crystal & system & theory & remark & ⁶⁷Zn NQCC (C_Q) [MHz] \\
\hline
low-density a-InGaZnO$_4$ (ρ = 5.53 g/cm³) & Zn atom (bonded to 5 O at 1.99 to 2.32 Å), pristine, quenched model 1 & r²SCAN with semicore states & such values missed their lab check; a learned potential made the glass & 29.3 \\